At the r²SCAN level, the (112) surface of Ag8NbP7N16 (P-4) (remark: may be polar) shows a surface energy of 1.59 J/m^2.
At the r²SCAN level, the (10-12) surface of Y2Mo3N6 (P63/mcm) shows a surface energy of 1.82 J/m^2.
According to r²SCAN, CdCN2 (R-3m) has a ρ of 4.80 g/cc, an E_compound − E_competing phases of -12 meV/atom and a cohesive energy of 4.58 eV atom⁻¹.
According to r²SCAN+rVV10, the (001) surface of NaBaBiB2O6 (P-1) (against: Si) has an E_vac − E_VBM (semilocal DFT) of 4.68 eV and a semi-local DFT electron affinity (EA) of 0.74 eV.
At the r²SCAN+rVV10 level, the (111) surface of LaRu2B2 (Fddd) shows a surface energy of 1.88 J/m^2.
At the the study of a defect in HSE06 (with r²SCAN's lattice and size correction) level, interstitial H in LaBi2Cu3O3Se3 (Pmmn) shows an EC − ED (HSE06) of 0.63 eV, a defect acceptor ionization energy EA − EV calculated with HSE06 of 1.21 eV, a HSE06 ionization energy of the deepest defect level, measured from the nearer band edge of 0.63 eV and a HSE06 formation energy of H_i⁺ at the VBM (H2 gas reference) of 0.71 eV.
According to HSE, the potassium copper scandium sulfide KCuSc2S4 (Cmcm) has an atomic volume of 20.3 Å^3/atom.
According to r²SCAN+rVV10, the cesium potassium magnesium fluoride Cs4K3Mg6F19 (I4/mmm) has a magnetic moment per atom of 0.00 μ_B/atom.